{"formula": "α-cristobalite SiO2(101) with 4.9 single silanols per nm²", "case": "reaction O-H* + AsCl3 → O-AsCl2* + HCl (first ligand exchange), 1.63 nm² cell", "xc": "RPBE//r²SCAN+rVV10", "remark": "r2SCAN+rVV10 missed its lab check on barriers", "forward barrier from the adsorbed state [eV]": 0.99, "transition-state energy relative to the separated reactants [eV]": 1.13, "activation barrier for the reverse reaction, starting from the adsorbed products [eV]": 0.49, "overall activation energy (maximum energy increase from any state to any later state, including desorption) [eV]": 1.13}